DFT results

Crystal & Symmetry & Case & Method & Defect formation enthalpy ΔH$_{f}$ [eV] \\
\hline
ScSbS$_{3}$ & P2$_{1}$/m, no. 11 & neutral vacant Sb site, Sb-rich & r2SCAN+rVV10 & 1.69 \\
K$_{2}$CuVSe$_{4}$ & Fddd, no. 70 & neutral vacant Cu site, Cu-rich & r²SCAN & 1.56 \\
Zn$_{2}$GeSe$_{4}$ & I$\bar{4}$2m, no. 121 & neutral vacant Se site, Se-rich & HSE06 & 2.09 \\
Mg$_{2}$CdO$_{3}$ & P$\bar{3}$m1, no. 164 & neutral vacant O site, O-rich & r²SCAN & 4.39 \\